{"formula": "In2AlBAs4", "sg": "Amm2, no. 38", "case": "+0.75% biaxial strain parallel to (001)", "xc": "r²SCAN+rVV10", "energy relative to the unstrained cell [meV/atom]": 0.856, "mean in-plane stress, positive in tension [GPa]": 0.795}
{"formula": "In4Sn", "sg": "C2/m", "case": "+0.75% biaxial strain in the (001) plane", "xc": "PET-OMat-S (machine-learned potential)", "energy relative to the unstrained cell [meV/atom]": 0.351, "mean in-plane stress, positive in tension [GPa]": 0.268}
{"formula": "Ca2In2S5", "sg": "P-3m1", "case": "-0.8% biaxial strain in the (0001) plane", "xc": "LDA", "energy relative to the unstrained cell [meV/atom]": 0.933, "mean in-plane stress, positive in tension [GPa]": -0.792}
{"formula": "PdCo8", "sg": "I4/mmm", "case": "+3% biaxial strain in the (001) plane, other dimensions held", "xc": "SevenNet-0 (machine-learned potential)", "energy relative to the unstrained cell [meV/atom]": 24.59, "mean in-plane stress, positive in tension [GPa]": 10.80}
{"formula": "MgCdZn2S4", "sg": "P-42m", "case": "+2% biaxial strain in the (001) plane, other dimensions held", "xc": "PET-OMAD-S (machine-learned potential)", "energy relative to the unstrained cell [meV/atom]": 7.118, "mean in-plane stress, positive in tension [GPa]": 2.568}
{"formula": "In2AlN3", "sg": "P3m1, no. 156", "case": "uniaxial [0001] strain of -0.5%", "xc": "N12", "energy relative to the unstrained cell [meV/atom]": 0.318, "uniaxial stress, positive in tension [GPa]": -1.390}
{"formula": "Zn2CdHgS3Se", "sg": "Amm2, no. 38", "case": "+2.25% biaxial (100) strain at constant perpendicular cell length", "xc": "GGA-PBEsol", "energy relative to the unstrained cell [meV/atom]": 10.45, "mean in-plane stress, positive in tension [GPa]": 3.125}
{"formula": "BeCdSe2", "sg": "Cm", "case": "-0.75% biaxial strain in the (010) plane", "xc": "GGA-PBEsol", "energy relative to the unstrained cell [meV/atom]": 0.947, "mean in-plane stress, positive in tension [GPa]": -0.930}